| Formula | Symmetry | Functional | Volume [Å3/atom] |
|---|---|---|---|
| CaNiN2 | Pm, monoclinic | DFT-r2SCAN | 14.9 |